Calculated properties

compound; space group; case; theory; remark; surface energy [J/m²]
CoNiSi2 (100); P21; 8.8 Å film; r²SCAN; -; 2.10
MnFe5Ni6; C2/m; (100) surface, 6.1 Å film; r²SCAN; -; 2.28
LaRh2Si2N (100); I4/mmm; 6.0 Å film; r2SCAN+SOC; doubtful: it includes the strain energy of another functional's geometry; 1.92
BaAg2VS4 (010); I222; 7.0 Å film; PET-OMat-S (machine-learned potential); -; 0.18
Fe4Pt3Pd2 (001); C2/m; 15.3 Å film; EAM (force field); -; 3.12
HgBiAs; P3m1; (11-20) surface, 6.1 Å film; r2SCAN+SOC; doubtful: it includes the strain energy of another functional's geometry; 0.29
CoPdSn2 (10-10); P-3m1; 10.2 Å film; GGA-PBEsol; -; 1.28
K2IrO4 (001); C2/m; 5.8 Å film; GGA-PBEsol; -; 0.38